Simulation summary

orthorhombic FeRu4CoAl6 [Amm2] | r²SCAN (remark: not the ground state) | net magnetization: 0.2 μB per atom
tetragonal MnFeCu2Te4 [P-42m] | r²SCAN | net magnetization: 0.0 μB per atom
orthorhombic CrCo3 [Pmmn] | MS-B86bl (remark: doubtful) | net magnetization: 0.4 μB per atom
orthorhombic MnCo2Zn3 [Cmmm] | LDA | net magnetization: 0.8 μB per atom
rhombohedral Mn4Co8Ge3Si [R-3m] | r²SCAN | net magnetization: 1.3 μB per atom
Gd2BiO2 [I4/mmm] | HSE12s | net magnetization: 2.8 μB per atom
hexagonal LuFeSi [P-62m] | r2SCAN+SOC | net magnetization: 0.8 μB per atom
tetragonal Co2Pt2PdNi [P4mm] | LDA | net magnetization: 0.9 μB per atom
orthorhombic Fe2IrZn [Cmmm], parallel spin configuration | rMS-RPBEl | net magnetization: 1.4 μB per atom
rhombohedral MgTi3Fe4 [R-3m] | vdW-DF-C09 | net magnetization: 0.2 μB per atom
trigonal Ti3IrCo2 [P-3m1] | r²SCAN | net magnetization: 0.4 μB per atom
monoclinic C18H19Cl2FeN6O3S2 [Cc] | LDA | net magnetization: 0.1 μB per atom